Calculated properties

MACE-MPA-0 (machine-learned potential) predicts that PtCu5Al6 [Cmmm] (remark: doubtful: it relaxed to a cell whose proportions differ from the given one's by over 8%; without LO-TO splitting) has a highest zone-center phonon of 337 cm-1.
PET-OMat-S (machine-learned potential) predicts that Pb6S2SeTe3 [Pmmm] has a lowest optical phonon at the zone centre (negative if imaginary) of -78.76 cm⁻¹.
TM gives UPt [Cmcm] a density of states within about 0.2 eV of the Fermi level of 2.000 states/eV per atom, a mean Fermi velocity of 1.456 10⁵ m/s and a spin polarisation near the Fermi level of 53.57 %.
SevenNet-l3i5 (machine-learned potential) gives Hf4Ru3Zn [P4/mmm] (on the lattice of Hf4Fe3Zn) a shear modulus (Hill average) of 47.64 GPa, a Young's modulus (Hill average) of 133.2 GPa, an elastic constant C11 of 280.0 GPa, an elastic constant C12 of 193.6 GPa, an elastic constant C13 of 190.8 GPa and an elastic constant C33 of 260.1 GPa.